Q: What does transition-state theory on RPBE//r2SCAN+rVV10 give for the reaction H* + H* → H2(g) (recombinative desorption) at the two atoms of one dimer (Si-H and Si-H) on otherwise bare Si(001)-(2×1) strained +1.5% in plane (in-plane supercell area 2.44 nm²) (remark: r2SCAN+rVV10 missed its lab check on barriers)?
A: The log10(k/s⁻¹) at 400 °C is -3.3, the log10(k/s⁻¹) at 600 °C is 0.5, the log10(k/s⁻¹) at 800 °C is 3.0 and the log10(k/s⁻¹) at 1000 °C is 4.6.

Task: estimate the transition-state theory on r2SCAN+rVV10 result for the etch step (*O)3Si(CH3) + HF(g) + H2O(g) → (*O)2SiF(CH3) + *OH + H2O(g) (HF breaking the Si-O back bond, with H2O as the proton's relay) on amorphous SiO2 with a surface Si-CH3 density of 4.1 nm⁻² (surface Si with pre-reaction bonds to O of 1.62, 1.64 and 1.67 Å and to C of 1.85 Å, of which the 1.62 Å one breaks, lateral cell area 1.45 nm²) (remark: this method missed its lab check on barriers; may include the release of crowding strain; one patch of a glass that a learned potential made; one site of one small amorphous model).
Answer: log10 of the rate constant in s⁻¹ for passage from the adsorbed state through the TS at 25 °C -2.2, log10 of the rate constant in s⁻¹ for passage from the adsorbed state through the TS at 250 °C 3.3 and log10 of the rate constant in s⁻¹ for passage from the adsorbed state through the TS at 600 °C 6.1

Q: What does transition-state theory on HSE06-D3(BJ)//r2SCAN+rVV10 give for the reaction SbH3(g) → SbH2* + H* (dissociative adsorption) at neighbouring atoms of two dimers in one row (bare Ge and bare Ge) on clean (001) surface of germanium with 2×1 periodicity (in-plane supercell area 2.56 nm²) (remark: r2SCAN+rVV10 missed its lab check on barriers; a barrierless path may exist)?
A: The common logarithm of the rate constant in s⁻¹ for the adsorbed reactant to cross the barrier at 300 °C is 9.4, the common logarithm of the rate constant in s⁻¹ for the adsorbed reactant to cross the barrier at 400 °C is 9.8 and the common logarithm of the rate constant in s⁻¹ for the adsorbed reactant to cross the barrier at 500 °C is 10.1.

Task: estimate the transition-state theory on RPBE//r2SCAN+rVV10 result for the etch step *TiF3 + *F → TiF4(g) (the Ti is an adatom, and takes F from the terrace) on Ti(0001) with 3.4 F per nm² on its terrace (1.19 nm² cell) (remark: not checked against measurements; a higher saddle may lie on the way; its electronic state is in doubt; r2SCAN+rVV10's magnetism here may be an artefact; the products lie above the transition state).
Answer: log10(k/s⁻¹) for barrier crossing at 25 °C 5.6, log10(k/s⁻¹) for barrier crossing at 250 °C 8.8 and log10(k/s⁻¹) for barrier crossing at 600 °C 10.6

Task: estimate the transition-state theory on rev-vdW-DF2//r2SCAN+rVV10 result for the reaction SiH2Cl* + H* → SiH2* + HCl(g) (elimination from an adsorbed fragment; the group's Cl leaves with the other site's H, and its Si atom bonds to that site) at neighbouring atoms of two dimers in one row (Ge-SiH2Cl and Ge-H) on otherwise H-terminated Si(001)-(2×1) (in-plane supercell area 2.36 nm²) (remark: not checked against measurements).
Answer: common logarithm of the rate constant in s⁻¹ for going from the path's initial state over the barrier at 400 °C -4.5, common logarithm of the rate constant in s⁻¹ for going from the path's initial state over the barrier at 600 °C -0.4, common logarithm of the rate constant in s⁻¹ for going from the path's initial state over the barrier at 800 °C 2.1 and common logarithm of the rate constant in s⁻¹ for going from the path's initial state over the barrier at 1000 °C 3.9

Task: estimate the transition-state theory on ωB97M-V//r2SCAN+rVV10 result for the reaction SiH3* → SiH2* + H* (decomposition of an adsorbed fragment; the group's H moves to a surface Si atom that is two bonds from its site) at two neighbouring atoms of a step's edge (Si-SiH3 and bare Si) on otherwise hydrogen-covered (000-1) face of 4H-SiC with bilayer steps (in-plane supercell area 2.62 nm²) (remark: r2SCAN+rVV10 missed its lab check on barriers).
Answer: log10(k/s⁻¹) at 1100 °C 10.7, log10(k/s⁻¹) at 1350 °C 11.0 and log10(k/s⁻¹) at 1600 °C 11.3

Q: What does transition-state theory on RPBE//r2SCAN+rVV10 give for the reaction NH2* + H* → NH3(g) (recombinative desorption) at two neighbouring top atoms (Al-NH2 and Ga-H) on otherwise H-terminated GaN(0001) (H on 3 of every 4 surface atoms, 1.05 nm² slab cell) (remark: r2SCAN+rVV10 missed its lab check on barriers; the products lie above the transition state)?
A: The log10(k/s⁻¹) at 700 °C is 6.3, the log10(k/s⁻¹) at 900 °C is 7.4 and the log10(k/s⁻¹) at 1100 °C is 8.2.

Q: What does transition-state theory on r2SCAN+rVV10 give for the etch step (*N)3Si(NH2) + HF(g) + H2O(g) → (*N)2SiF(NH2) + *NH + H2O(g) (HF breaking the Si-N back bond, with H2O as the proton's relay) on amorphous Si3N4 with 4.3 NH2 and 4.3 NH per nm² (at the Si that starts bonded to N at 1.73, N at 1.73, N at 1.79 and N at 1.79 Å, whose 1.79 Å bond breaks, 1.16 nm² cell) (remark: this method missed its lab check on barriers; a higher saddle may lie on the way; a lower path may exist; its edge-sharing tetrahedra may be unusually reactive; one patch of a glass that a learned potential made; one site of one small amorphous model; the surface is metastable, as it has a lower form)?
A: The log10 of the rate constant in s⁻¹ for passage from the adsorbed state through the TS at 25 °C is -8.2, the log10 of the rate constant in s⁻¹ for passage from the adsorbed state through the TS at 250 °C is 1.0 and the log10 of the rate constant in s⁻¹ for passage from the adsorbed state through the TS at 600 °C is 6.0.

Q: What does transition-state theory on r2SCAN+rVV10 give for the etch step (*NH)2(*O)SiF + HF(g) + H2O(g) → (*NH)(*O)SiF2 + *NH2 + H2O(g) (HF breaking the Si-N back bond, with H2O as the proton's relay) on a-Si2N2O (1.7 NH2 nm⁻², 3.4 OH nm⁻², 3.4 NH nm⁻²) (initial-state bond distances at the Si site: 1.59 Å to F, 1.64 Å to O, 1.69 and 1.71 Å to N, with the 1.71 Å bond breaking, surface cell of 1.18 nm²) (remark: this method missed its lab check on barriers; its edge-sharing tetrahedra may be unusually reactive; one patch of a glass that a learned potential made; one site of one small amorphous model; the surface is metastable, as it has a lower form)?
A: The log10 of the rate constant in s⁻¹ for passage from the adsorbed state through the TS at 25 °C is -0.9, the log10 of the rate constant in s⁻¹ for passage from the adsorbed state through the TS at 250 °C is 4.3 and the log10 of the rate constant in s⁻¹ for passage from the adsorbed state through the TS at 600 °C is 7.0.

Q: What does transition-state theory on RPBE//r2SCAN+rVV10 give for the reaction N-H* + HfCl4 → N-HfCl3* + HCl (first ligand exchange) on GaN(10-10) with NH2 on every surface Ga and H on every surface N, one per atom (in-plane supercell area 0.99 nm²) (remark: r2SCAN+rVV10 missed its lab check on barriers; a higher saddle may lie on the way; the products lie above the transition state)?
A: The common logarithm of the rate constant in s⁻¹ for the adsorbed reactant to cross the barrier at 100 °C is -0.4, the common logarithm of the rate constant in s⁻¹ for the adsorbed reactant to cross the barrier at 200 °C is 2.3, the common logarithm of the rate constant in s⁻¹ for the adsorbed reactant to cross the barrier at 300 °C is 4.0 and the common logarithm of the rate constant in s⁻¹ for the adsorbed reactant to cross the barrier at 400 °C is 5.2.